Formula	Case	Theory	Distance from the Au atom to its nearest neighbour, B (charge +1) [Å]	Distance from the Au atom to its nearest neighbour, B (charge 0) [Å]	Distance from the Au atom to its nearest neighbour, B (charge -1) [Å]
cubic BAs	Au interstitial	r²SCAN	2.05	2.05	1.97